First-principles data

According to r2SCAN, the point defect Hg_In in cubic BaInO3 (Pm-3m) (1 in every 7 substituted) has a density of states N(E) averaged over approximately EF ± 0.4 eV of 0.740 states/eV per atom.